Computed values

Within r2SCAN+rVV10, C13H13Cl4N2OSb (space group P-1) is found to have a V/N of 11.8 Å^3/atom.

Ra4ScWReO12 (space group R3m) was studied in r²SCAN, where its V/N equals 14.9 Å^3/atom.

Within r2SCAN+rVV10, ZrBr2Cl2 (space group P2/c) is found to have a V/N of 30.1 Å^3/atom.

Within r2SCAN+rVV10, Ba4BiI3 (space group P2/c) is found to have a V/N of 43.2 Å^3/atom.

Within r²SCAN, Sc8CP3Te3 (space group R-3m) is found to have a V/N of 22.4 Å^3/atom.

Ca8Cu3In4N5 (space group Immm) was studied in r²SCAN, where its V/N equals 19.5 Å^3/atom.

Within r2SCAN+rVV10, ScTeBr (space group Pmmn) is found to have a V/N of 30.3 Å^3/atom.

Sr2EuCu2NbO8 (space group I4/mcm) was studied in r2SCAN+U, where its V/N equals 12.5 Å^3/atom.